DFT results

crystal, functional, remark, result
hexagonal Ti2AlC(0001)/tetragonal SrHBr(001) interface, r2SCAN+rVV10, this method failed a lab check: work of separation, work of separation 0.980 J/m²
orthorhombic NdScO3(001)/cubic RbAu(110) interface, r2SCAN+rVV10, -, work of separation 0.884 J/m²; shortest distance across 2.82 Å; interface dipole 1.20 eV
"R3m BaTiO3(11-20) on Pm-3m BaSnO3(110), fit 4", r2SCAN+rVV10, -, work of separation 1.61 J/m²; shortest distance across 2.01 Å; interface dipole -0.131 eV
hexagonal WS2(0001)/tetragonal Cu2HgSiTe4(103) interface, r2SCAN+rVV10, -, work of separation 0.252 J/m²; shortest distance across 2.31 Å; interface dipole -0.278 eV
"cubic CaS(100)/trigonal Ge3N4(10-10) interface, coincidence cell 2", r2SCAN+rVV10, -, work of separation 1.21 J/m²; shortest distance across 2.19 Å; interface dipole -0.872 eV
Pnma GeSe(001) on P-4m2 CdZnTe2(100) [zincblende (110)], r2SCAN+rVV10, -, work of separation 0.262 J/m²; shortest distance across 2.48 Å; interface dipole -0.0224 eV
Pnma NiSi(001) on Fd-3m C(100), r2SCAN+rVV10, this method failed a lab check: work of separation, work of separation 3.31 J/m²
R-3m RbLaS2(10-14) on Pm-3m Ca3PN(110), r2SCAN+rVV10, -, work of separation 0.544 J/m²; shortest distance across 2.78 Å; interface dipole 0.0827 eV
trigonal Cs2PtC2(10-10)/cubic ZnS(110) interface, r2SCAN+rVV10, -, work of separation 0.217 J/m²; shortest distance across 3.56 Å; interface dipole -0.941 eV
monoclinic SrSiO3(11-1)/tetragonal CdAs2(110) interface, r2SCAN+rVV10, -, work of separation 0.557 J/m²; shortest distance across 2.22 Å; interface dipole -0.652 eV
tetragonal Nb3Si2(100)/rhombohedral KTbS2(0001) interface, r2SCAN+rVV10, this method failed a lab check: work of separation, work of separation 0.439 J/m²
P4/mmm BaNb4O6(100) on Cmcm AgCuS(010), r2SCAN+rVV10, this method failed a lab check: work of separation, work of separation 1.78 J/m²
rhombohedral KHoS2(10-11)/cubic La2O3(110) interface, r2SCAN+rVV10, -, work of separation 0.861 J/m²; shortest distance across 2.17 Å; interface dipole 1.40 eV
"orthorhombic Cu2ZnSiS4(010)/cubic NaI(110) interface, coincidence cell 2", r2SCAN+rVV10, -, work of separation 0.446 J/m²; shortest distance across 2.74 Å; interface dipole 0.589 eV
cubic TbZn(110)/cubic CoSi(110) interface, r2SCAN+rVV10, -, work of separation 3.02 J/m²; shortest distance across 2.43 Å; contact potential -1.45 eV
"cubic Pt(100)/orthorhombic YScO3(001) interface, coincidence cell 4", r2SCAN+rVV10, this method failed a lab check: work of separation, work of separation 2.00 J/m²
La2O3(0001)/CuPd(110) interface, r2SCAN+rVV10, this method failed a lab check: a work of adhesion's change between two substrates, work of separation 1.24 J/m²; work of adhesion (at most twice the metal's surface energy) 1.24 J/m²; contact angle 111 degrees
cubic LiCl(100)/cubic Lu2O3(100) interface, r2SCAN+rVV10, -, work of separation 0.883 J/m²; shortest distance across 1.75 Å; interface dipole -0.706 eV
P21/c SrNb2O6(010) on F-43m BN(110), r2SCAN+rVV10, -, work of separation 1.35 J/m²; shortest distance across 1.46 Å; interface dipole -1.85 eV
Fm-3m KF(100) on C2/c BiVO4(010), r2SCAN+rVV10, -, work of separation 0.582 J/m²; shortest distance across 2.49 Å; interface dipole -2.44 eV
"cubic LiCl(100)/tetragonal CuGaS2(101) interface, coincidence cell 2", r2SCAN+rVV10, -, work of separation 0.206 J/m²; shortest distance across 2.44 Å; interface dipole -0.847 eV
R-3m NaLuS2(10-14) on Fm-3m SrS(100), r2SCAN+rVV10, -, work of separation 0.413 J/m²; shortest distance across 2.86 Å; interface dipole 0.345 eV
R-3c InBO3(10-11) on P42/mnm MgTa2O6(101), r2SCAN+rVV10, -, work of separation 1.67 J/m²; shortest distance across 1.96 Å; interface dipole -0.400 eV
cubic GeTe(100)/tetragonal PbClF(001) interface, r2SCAN+rVV10, -, work of separation 0.456 J/m²; shortest distance across 3.00 Å; interface dipole -0.281 eV